DFT results

| Compound | Symmetry | Method | Lowest Γ-point phonon frequency excluding acoustic modes (imaginary reported as negative) [cm-1] |
|---|---|---|---|
| orthorhombic C₁₀H₆P₄O₄ | Fmmm | rVV10 | 28.93 |
| V3Ag2 | I4/mmm | PBEsol | 102.7 |